First-principles data

CuGe2N3 (Cmc21) by r²SCAN → mean electron mass 0.20 electron masses
tetragonal Ca2BeSi2O7 (P-421m) by r²SCAN → mean electron mass 0.53 electron masses
orthorhombic SiAsH (Pnma) by r²SCAN → mean electron mass 0.38 electron masses
NbOBr2 (C2) by r2SCAN+rVV10 → mean electron mass 1.01 electron masses
rock salt MgS (Fm-3m) by r2SCAN+rVV10 → mean electron mass 0.36 electron masses
hexagonal HgW2S4 (P-6m2) by r2SCAN+rVV10 → mean electron mass 0.65 electron masses
tetragonal Sr2PbSe3 (I4/mmm) by r2SCAN+rVV10 → mean electron mass 0.22 electron masses
hexagonal Ge2Sb2Te5 by r2SCAN+D4 → mean electron mass 0.17 electron masses
orthorhombic Sr2LuIn3O8 (Pmn21) by r²SCAN → mean electron mass 0.33 electron masses
monoclinic Cs2TlSbI6 (C2/m) by r2SCAN+rVV10 → mean electron mass 0.27 electron masses
lenaite (AgFeS2) by r²SCAN → mean electron mass 1.44 electron masses
wurtzite CdO (P63mc) by r²SCAN → mean electron mass 0.07 electron masses [observed: CdO (Fm-3m): electron mass 0.3 m_e]
trigonal HgAsO3 (P-31m) by r²SCAN → mean electron mass 0.22 electron masses
PbTiO3 (Amm2) by r²SCAN → mean electron mass 1.04 electron masses
monoclinic MnSbSe2Cl (C2/m) by r2SCAN+rVV10 → mean electron mass 0.38 electron masses
Na3SbO3 (I-43m) by r²SCAN → mean electron mass 6.19 electron masses